Calculated properties

Compound, Space group, Case, Method, Remark, Calculated bandgap energy [eV], expt.
Cr3Si-type Mo₃Pt, -, pressure: 5 GPa, mBEEF, -, 0.00, "Mo3Pt (A15, Pm-3n) at ambient pressure: band gap = 0 eV (a metal, no gap)"
PbZn6Te7, R3m, -, N12-SX, -, 1.18, -
Mn₃Co, P6₃/mmc, pressure: 2 GPa, hybrid DFT (HSE06), -, 0.00, -
CdOsCl₆, R3̄, -, DFT (PBEsol), -, 0.00, -
InB₅P₃As₃, Cm, shear strain of +4.5% between the [100] and [010] directions, hybrid DFT (HSE06), -, 0.00, -
Zr₂Hf₂PtSe₁₀, P3m1, -, hybrid DFT (HSE06), -, 0.72, -
PtPdV6Si4, Pm, on the lattice of PtPdNi6Si4, hybrid DFT (HSE06), -, 0.00, -
ordered Zr₀.₂₅Ti₀.₇₅S₂, R3̄m, -, HSE06+D3(BJ), -, 0.78, -
ZnMoN2, P63mc, -, DFT (r2SCAN), doubtful: the gap is so narrow that the bands may be crossed or inverted, 0.06, -
La₃Rh₂ZnGa₂, Amm2, -, HSE12s, -, 0.00, -
LiScTe₂, Pnnm, -, SCAN+rVV10, -, 0.74, -
Pt₂Fe₅Pd, Imm2, in the Mn₂Fe₅Pd lattice, hybrid DFT (HSE06), -, 0.00, -
Cs₄Au₂PBi, Amm2, -, TPSS, -, 1.12, -
BeZn₂SSe₂, Imm2, -, sX-LDA, -, 3.01, -
SrAgAsS₄, I4̄, -, hybrid DFT (HSE06), -, 3.05, -
C₁₀H₁₈Br₂N₄S₂Sn, P1̄, -, HSE06+D3(BJ), -, 4.53, -
In2Te, Cmcm, at 4 GPa, HLE17, -, 0.00, -
Zr2TiV6Mn3, Immm, +0.5% uniaxial strain along [001], HSEsol, -, 0.00, -
CaZn₂O₃, Immm, -, B3LYP, -, 3.37, -
PtCu₃, Pmm2, -, TASK, -, 0.00, "PtCu3 (disordered fcc (A1), Fm-3m): band gap = 0 eV (metallic, no gap)"
Nb₂ZrTaW₄Si₄, Amm2, -, optB86b-vdW, -, 0.00, -
LaV₂, P6/mmm, -, HISS, not the ground state; doubtful, 0.00, -
CoCu₃, Pmmn, -, DFT (r2SCAN), not the ground state; doubtful: the cell isn't fully relaxed, 0.00, -
NiAgCuAl, Pmmm, (001)-plane biaxial strain: +1%, DFT (r2SCAN), -, 0.00, -